DFT results

When CaAg2Te2 [P-3m1] is calculated with r2SCAN+rVV10, the V_zz at the Ag nucleus is -1.42 ×10²¹ V/m², the EFG asymmetry parameter η at the Ag site is 0.00, the V_zz at the Ca nucleus is 0.24 ×10²¹ V/m², the EFG asymmetry parameter η at the Ca site is 0.00, the Ca quadrupolar coupling magnitude is 0.241 MHz and the highest Ca NQR frequency is 0.052 MHz. When Al₃Cu₂PdZr₃ [P-62m] is calculated with r2SCAN meta-GGA, the V_zz at the Zr nucleus is -6.86 ×10²¹ V/m², the EFG asymmetry parameter η at the Zr site is 0.45, the Zr quadrupolar coupling magnitude is 29.2 MHz, the highest Zr NQR frequency is 8.44 MHz, the V_zz at the Pd nucleus is -5.15 ×10²¹ V/m² and the EFG asymmetry parameter η at the Pd site is 0.00. When InCuPd₂ [P4/mmm] is calculated with r2SCAN meta-GGA, the V_zz at the Pd nucleus is -6.12 ×10²¹ V/m², the EFG asymmetry parameter η at the Pd site is 0.84, the Pd quadrupolar coupling magnitude is 97.7 MHz, the highest Pd NQR frequency is 26.5 MHz, the V_zz at the Cu nucleus is -2.84 ×10²¹ V/m² and the EFG asymmetry parameter η at the Cu site is 0.00. When Ag₄PoSe [Amm2] is calculated with r2SCAN meta-GGA, the V_zz at the Ag nucleus is 4.45 ×10²¹ V/m², the EFG asymmetry parameter η at the Ag site is 0.08, the V_zz at the Po nucleus is 23.6 ×10²¹ V/m², the EFG asymmetry parameter η at the Po site is 0.55, the V_zz at the Se nucleus is 9.26 ×10²¹ V/m² and the EFG asymmetry parameter η at the Se site is 0.76. When MnTeSe [F-43m] is calculated with r2SCAN meta-GGA, the V_zz at the Mn nucleus is -0.90 ×10²¹ V/m², the EFG asymmetry parameter η at the Mn site is 0.75, the Mn quadrupolar coupling magnitude is 7.19 MHz, the highest Mn NQR frequency is 1.98 MHz, the V_zz at the Te nucleus is 3.32 ×10²¹ V/m² and the EFG asymmetry parameter η at the Te site is 0.21. We ran r2SCAN meta-GGA on SnAu₆Mg₂ [C2/m] and found that its V_zz at the Mg nucleus is 0.87 ×10²¹ V/m², its EFG asymmetry parameter η at the Mg site is 0.34, its Mg quadrupolar coupling magnitude is 4.20 MHz, its highest Mg NQR frequency is 1.23 MHz, its V_zz at the Sn nucleus is 8.25 ×10²¹ V/m² and its EFG asymmetry parameter η at the Sn site is 0.53. When SnNiHf₂ [P2₁/m] is calculated with r2SCAN meta-GGA, the V_zz at the Ni nucleus is -3.00 ×10²¹ V/m², the EFG asymmetry parameter η at the Ni site is 0.02, the Ni quadrupolar coupling magnitude is 11.7 MHz, the highest Ni NQR frequency is 5.87 MHz, the V_zz at the Sn nucleus is 7.98 ×10²¹ V/m² and the EFG asymmetry parameter η at the Sn site is 0.43. We ran r2SCAN meta-GGA on Pd4AgBi [C2/m] and found that its V_zz at the Ag nucleus is 7.31 ×10²¹ V/m², its EFG asymmetry parameter η at the Ag site is 0.34, its V_zz at the Bi nucleus is 18.1 ×10²¹ V/m², its EFG asymmetry parameter η at the Bi site is 0.37, its Bi quadrupolar coupling magnitude is 185 MHz and its highest Bi NQR frequency is 30.4 MHz. When Fe₅Mn [Cm] is calculated with r2SCAN meta-GGA, the V_zz at the Mn nucleus is 2.99 ×10²¹ V/m², the EFG asymmetry parameter η at the Mn site is 0.45, the Mn quadrupolar coupling magnitude is 23.8 MHz and the highest Mn NQR frequency is 6.89 MHz. When Al₃Zr₁₂Hf [P4/mmm] is calculated with r2SCAN meta-GGA, the V_zz at the Hf nucleus is -9.53 ×10²¹ V/m², the EFG asymmetry parameter η at the Hf site is 0.00, the Hf quadrupolar coupling magnitude is 777 MHz and the highest Hf NQR frequency is 166 MHz. When Fe₃Ca₂O₈ [P-1] is calculated with r2SCAN+U, the V_zz at the Ca nucleus is -2.31 ×10²¹ V/m², the EFG asymmetry parameter η at the Ca site is 0.18, the Ca quadrupolar coupling magnitude is 2.28 MHz and the highest Ca NQR frequency is 0.486 MHz. We ran r2SCAN meta-GGA on EuAsO₂Br [P2₁/m] and found that its V_zz at the Eu nucleus is 9.15 ×10²¹ V/m², its EFG asymmetry parameter η at the Eu site is 0.75, its Eu quadrupolar coupling magnitude is 200 MHz, its highest Eu NQR frequency is 55.0 MHz, its V_zz at the As nucleus is -28.3 ×10²¹ V/m² and its EFG asymmetry parameter η at the As site is 0.89. We ran r2SCAN+U on NaPuWO₈Se [I-4] and found that its V_zz at the Na nucleus is -0.041 ×10²¹ V/m², its EFG asymmetry parameter η at the Na site is 0.18, its Na quadrupolar coupling magnitude is 0.104 MHz, its highest Na NQR frequency is 0.052 MHz, its V_zz at the W nucleus is 12.3 ×10²¹ V/m² and its EFG asymmetry parameter η at the W site is 0.13. When NaY(PO4)F [C2/m] is calculated with r2SCAN meta-GGA, the V_zz at the P nucleus is 1.13 ×10²¹ V/m², the EFG asymmetry parameter η at the P site is 0.69, the V_zz at the F nucleus is -1.57 ×10²¹ V/m² and the EFG asymmetry parameter η at the F site is 0.42. When RbCeSeS [R3m] is calculated with r2SCAN+rVV10, the V_zz at the Rb nucleus is -4.53 ×10²¹ V/m², the EFG asymmetry parameter η at the Rb site is 0.00, the Rb quadrupolar coupling magnitude is 14.6 MHz, the highest Rb NQR frequency is 7.32 MHz, the V_zz at the Se nucleus is 0.97 ×10²¹ V/m² and the EFG asymmetry parameter η at the Se site is 0.00. When PdCuAl2 [P4/mmm] is calculated with r2SCAN meta-GGA, the V_zz at the Pd nucleus is 0.79 ×10²¹ V/m², the EFG asymmetry parameter η at the Pd site is 0.00, the Pd quadrupolar coupling magnitude is 12.7 MHz, the highest Pd NQR frequency is 3.80 MHz, the V_zz at the Cu nucleus is -1.17 ×10²¹ V/m² and the EFG asymmetry parameter η at the Cu site is 0.00.